First-principles data

BLYP run on TaW2HfO8 (space group P2/m, monoclinic) (remark: doubtful: it includes the strain energy of another functional's geometry) finished: heat of formation = -2.5 eV atom⁻¹
PET-MAD-S 1.6 (machine-learned potential) run on ScNa3As2 (space group Cmmm, orthorhombic) (remark: doubtful: it relaxed to a cell whose proportions differ from the given one's by over 8%) finished: heat of formation = -0.6 eV atom⁻¹
LDA run on Ni2YLaS6 (space group P4/mmm, tetragonal) (remark: doubtful: it includes the strain energy of another functional's geometry) finished: heat of formation = -1.1 eV atom⁻¹
PBEsol run on ZnCaO2 (space group R3m, rhombohedral) finished: heat of formation = -2.1 eV atom⁻¹
LAK run on AgHfSi2 (space group P4/nmm, tetragonal) (remark: doubtful: it includes the strain energy of another functional's geometry) finished: heat of formation = -0.1 eV atom⁻¹
PET-OMat-S (machine-learned potential) run on K2BiSbTe4 (space group C2/m) finished: heat of formation = -0.6 eV atom⁻¹
r2SCAN run on AlAgSSe (space group Cc, monoclinic) finished: heat of formation = -0.8 eV atom⁻¹
revPBE run on Fe2PI (space group P-6m2) finished: heat of formation = 0.2 eV atom⁻¹
PBEsol run on K2NiF4-type Ca2SiO4 (space group I4/mmm) finished: heat of formation = -3.1 eV atom⁻¹ [measured: Ca2SiO4 (β (larnite), P21/c): formation enthalpy = -2255 kJ/mol (298.15 K)]
PBEsol run on Hg2K2PSb (space group P-6m2, hexagonal) finished: heat of formation = -0.3 eV atom⁻¹
MACE-MPA-0+D3(BJ) (machine-learned potential) run on SnSi4C5 (space group P3m1, trigonal) finished: heat of formation = 0.0 eV atom⁻¹
LDA run on Hf2SSe3 (space group P3m1) (remark: doubtful: it includes the strain energy of another functional's geometry) finished: heat of formation = -1.5 eV atom⁻¹